Al3PAs2 (space group P3m1) (+2% uniaxial strain along [1-100], other dimensions held) was studied in DSH, where its calculated band gap equals 2.2 eV.

ordered Ga0.5Al0.5Se0.5S0.5 (space group #156) was studied in r2SCAN+D3(BJ), where its hole mass (harmonic mean over directions) equals 0.504 m_e.

NaAlSnTeSe3 (space group #1) was studied in r2SCAN meta-GGA, where its hole mass (harmonic mean over directions) equals 1.640 m_e, its highest zone-centre vibration of the computed cell equals 376.3 cm⁻¹ and its energy of mixing from NaAlSnSe4 and NaAlSnTe4 in the I-4 structure equals 1.712 meV/atom.

Within GGA-PBEsol, Mo2VC (space group #194) (in the unit cell of Ti2VC) is found to have a net magnetic moment of 0.1 μB/atom.

TaHf2MoCo2 (space group #42) was studied in GGA-PBEsol, where its lowest optical phonon at the zone centre (negative if imaginary) equals 83.68 cm⁻¹, its electron-phonon coupling constant λ equals 0.646 and its electrons' mean free path at 300 K equals 2.081 nm.

Within SCAN, Al4N3P (space group Cm) (remark: doubtful: it includes the strain energy of another functional's geometry) is found to have a formation energy of -1.2 eV/atom.

Within HLE16, KTlTeSe4 (space group Cm) is found to have a mean electron effective mass of 0.45 m_e.

Within HISS, CuAgP (space group F-43m) is found to have a calculated band gap of 0.0 eV.